First-principles data

Task: estimate the TASK result for gadolinium indate in P3m1, No. 156 (superlattice period 1 + 1).
Answer: maximum site-projected spin moment 6.739 μB